Task: estimate the PBEsol result for tetragonal Co3TiZn2 (P4/mmm) (remark: without LO-TO splitting).
Answer: highest zone-center phonon 307 cm-1

Task: estimate the r2SCAN result for cubic Be3CdTe4 (P-43m) (lattice parameters set to Be3ZnTe4 values) (remark: without LO-TO splitting).
Answer: highest zone-center phonon 503 cm-1

Task: estimate the PET-OMAD-S+D3(BJ) (machine-learned potential) result for monoclinic ordered Ba0.25Sr0.5Ca0.25Se (P2/m) (-3% uniaxial deformation along [100], cell otherwise fixed) (remark: without LO-TO splitting).
Answer: highest zone-center phonon 200 cm-1

Task: estimate the rVV10 result for trigonal S3SiTl (P-31m) (+1.5% biaxial (0001) strain at constant perpendicular cell length) (remark: without LO-TO splitting).
Answer: highest zone-center phonon 476 cm-1

Task: estimate the PET-OMAD-S (machine-learned potential) result for tetragonal CrMgO6Sr2 (I4/m) (remark: without LO-TO splitting).
Answer: highest zone-center phonon 783 cm-1

Task: estimate the PET-OMat-S (machine-learned potential) result for monoclinic Ca5NbO6 (C2/m) (+1.2% uniaxial deformation along [100]) (remark: without LO-TO splitting).
Answer: highest zone-center phonon 428 cm-1

Task: estimate the PBEsol result for orthorhombic CuPtS2 (Pmna) (remark: without LO-TO splitting).
Answer: highest zone-center phonon 433 cm-1

Q: What does N12 give for monoclinic ordered Cd0.5Hg0.5Se (Cm) (remark: without LO-TO splitting)?
A: The highest zone-center phonon is 176 cm-1.

Task: estimate the optPBE-vdW result for hexagonal zirconium(II) oxide (+1.6% uniaxial deformation along [1-100]) (remark: without LO-TO splitting).
Answer: highest zone-center phonon 500 cm-1

Q: What does MACE-MPA-0+D3(BJ) (machine-learned potential) give for O1-nickel(IV) oxide (P-3m1) (+1.2% shear, axes [1-100] and [0001]) (remark: doubtful: it relaxed to a cell whose proportions differ from the given one's by over 8%; without LO-TO splitting)?
A: The highest zone-center phonon is 611 cm-1.

Q: What does PBEsol give for trigonal Pd2Tl3 (P-3m1) (-0.8% (10-10) biaxial strain) (remark: without LO-TO splitting)?
A: The highest zone-center phonon is 159 cm-1.

Task: estimate the MACE-MPA-0 (machine-learned potential) result for monoclinic Ba4PPt (P2/m) (+1% biaxial (010) strain at constant perpendicular cell length) (remark: without LO-TO splitting).
Answer: highest zone-center phonon 185 cm-1

Task: estimate the r2SCAN result for trigonal ClMgO6Tl (P312) (remark: without LO-TO splitting).
Answer: highest zone-center phonon 703 cm-1

Q: What does r2SCAN give for rhombohedral F6Li2MoNa (R-3) (+3% uniaxial deformation along [0001], cell otherwise fixed) (remark: without LO-TO splitting)?
A: The highest zone-center phonon is 519 cm-1.

Task: estimate the PBEsol result for tetragonal AuBa2Sr (P4/mmm) (remark: without LO-TO splitting).
Answer: highest zone-center phonon 97 cm-1

Task: estimate the HSE06 result for cubic polonium(IV) oxide (Fm-3m) (+3% (001) biaxial strain) (remark: without LO-TO splitting).
Answer: highest zone-center phonon 483 cm-1

Task: estimate the rVV10 result for hexagonal ordered GaTe0.5Se0.5 (P-6m2) (+2.4% uniaxial deformation along [11-20]) (remark: without LO-TO splitting).
Answer: highest zone-center phonon 272 cm-1

Q: What does PBEsol give for tetragonal CNVZr (I41md) (remark: without LO-TO splitting)?
A: The highest zone-center phonon is 694 cm-1.

Q: What does r2SCAN give for orthorhombic ordered In0.5Ga0.5As0.25Sb0.75 (Pmm2) (-2% (100) biaxial strain) (remark: without LO-TO splitting)?
A: The highest zone-center phonon is 226 cm-1.

Q: What does PET-OMAD-S (machine-learned potential) give for orthorhombic InLaN5Sc3 (Imm2) (remark: without LO-TO splitting)?
A: The highest zone-center phonon is 582 cm-1.

Q: What does HSE06 give for rhombohedral Al3O8ScZn2 (R-3m) (remark: without LO-TO splitting)?
A: The highest zone-center phonon is 738 cm-1.

Task: estimate the SevenNet-0 (machine-learned potential) result for monoclinic I5LiSn2 (C2) (remark: without LO-TO splitting).
Answer: highest zone-center phonon 180 cm-1

Q: What does rVV10 give for C5Bi4 (R3c) (remark: without LO-TO splitting)?
A: The highest zone-center phonon is 971 cm-1.

Task: estimate the PBEsol result for hcp cobalt metal (P63/mmc) (remark: without LO-TO splitting).
Answer: highest zone-center phonon 266 cm-1

Q: What does r2SCAN give for orthorhombic Ag2K (Imma) (remark: without LO-TO splitting)?
A: The highest zone-center phonon is 139 cm-1.

Q: What does SevenNet-l3i5 (machine-learned potential) give for tetragonal F4MgRbTl (I4mm) (remark: without LO-TO splitting)?
A: The highest zone-center phonon is 421 cm-1.

Task: estimate the BEEF-vdW result for cubic CuLa2Pd (Fm-3m) (remark: without LO-TO splitting).
Answer: highest zone-center phonon 100 cm-1

Task: estimate the PET-OMat-S (machine-learned potential) result for tetragonal Au2Hf (I4/mmm) (lattice parameters set to TiAu2 values) (remark: without LO-TO splitting).
Answer: highest zone-center phonon 164 cm-1

Q: What does HSE06 give for monoclinic CdIrSr2 (Cm) (+1.5% (001) biaxial strain) (remark: without LO-TO splitting)?
A: The highest zone-center phonon is 160 cm-1.

Task: estimate the r2SCAN result for tetragonal Co2Ge2Y (I4/mmm) (+3% (001) biaxial strain) (remark: without LO-TO splitting).
Answer: highest zone-center phonon 280 cm-1

Q: What does PBEsol give for matlockite-type BrFPb (remark: without LO-TO splitting)?
A: The highest zone-center phonon is 262 cm-1.

Task: estimate the PBEsol result for monoclinic O8SSeTe2 (Cm) (+2% (010) biaxial strain) (remark: without LO-TO splitting).
Answer: highest zone-center phonon 937 cm-1